DFT results

Calculations on a V_Ni[0] center in NiW (P4/mmm) (32-atom cell) with PBEsol yield a density of states within about 0.4 eV of the Fermi level of 0.873 states/eV per atom.
Calculations on the (11-20) surface of Hg4ZnSe5 (R3m) (4.3 Å film) with LAK yield a calculated smallest direct gap of 1.586 eV.
Calculations on a neutral W vacancy in TaW2Si6 (C2/m) (27-atom cell) with r2SCAN yield a mean outward shift of the defect site's first shell of neighbours of -0.062 Å and a largest shift of a host atom of 0.109 Å.
With PBEsol, we obtain for the (110) surface of TaNbC2 (P4/mmm) (4.5 Å film) a mean distance to the nearest neighbour of 2.131 Å, a distance between the film's outermost nuclei of 2.267 Å and a shortest distance between two atoms of 2.115 Å.